Simulation summary

Crystal	Space group	Case	Method	Remark	Result	expt.
orthorhombic Ge2NiPt (010) surface	Pmc21, no. 26	t_film = 12.1 Å	DFT-PBE	-	avg. NN distance rNN 2.422 Å; film thickness measured between the outermost atomic centers 10.68 Å; min. internuclear distance 2.397 Å	-
trigonal C6Si5Sn	P3m1, no. 156	neutral silicon vacancy defect (site 4 of 5), calculated in a cell of 48 atoms	DFT-PBEsol	doubtful	net spin magnetisation per cell 0.122 μ_B; largest local spin magnetic moment μ_spin 0.013 μ_B	-
monoclinic Si2Sn (100) surface	C2/m, no. 12	18.5-Å-thick slab passivated with hydrogen	DFT-HSE06	-	calculated minimum vertical band gap 1.127 eV	-
cubic ordered Mg0.75Zn0.25O	Pm-3m, no. 221	neutral oxygen vacancy defect (next to 6 Mg), calculated in a cell of 32 atoms	mBJ	-	calculated largest gap near EF 3.223 eV; calculated highest occupied to lowest unoccupied eigenvalue gap 3.223 eV	-
zircon-type LaO4P	-	-	HSE06+D3(BJ)	-	calculated largest gap near EF 7.188 eV; calculated highest occupied to lowest unoccupied eigenvalue gap 7.188 eV	LaO4P (P21/c): band gap 8.7 eV
In4GaAs2Sb3	Cm	neutral In vacancy (next to 1 As and 3 Sb), 30-atom cell	HSEsol	doubtful	net spin magnetisation per cell 0.969 μ_B	-
monoclinic CdO6Sn2Zn	Cm, no. 8	-	SCAN	-	conduction-band effective mass 0.21 m_e	-
GeSSe	P3m1	-	PBEsol+D3(BJ)	-	cell volume per atom 19.5 Å3/atom	-
rock-salt ClCs (001) surface	Fm-3m, no. 225	t_film = 3.4 Å	r²SCAN+D3(BJ)	-	electron affinity χ 0.72 eV	-
WMoS3Te	P3m1	Bi substituting for W (next to 3 S and 3 Te), 1 in 6	PBE+D3(BJ)	-	ΔE_sub 4.56 eV	-
As2Br5ClI6Sb2	-	2D slab	PBE0@PBE	-	calculated bandgap energy 4.40 eV	-
MgCd2Pb3O6	Imm2	-	DFT-PBE	-	conduction-band effective mass 0.32 m_e	-
CsCl-type AlFe (110) surface	-	t_film = 6.1 Å	DFT-PBE	-	surface energy σ 2.05 J/m²	-
trigonal AlHf2Ru3	P-3m1, no. 164	-	PET-OMAD-S (machine-learned potential)	-	cell volume per atom 15.4 Å3/atom	-
B20 AlPt (001) surface	P213, no. 198	t_film = 4.9 Å	DFT-r2SCAN	-	E_vac − EF 4.72 eV	-
AgAl6	R-3	-	revPBE	-	density of states within about 0.2 eV of the Fermi energy 0.358 states/eV per atom	-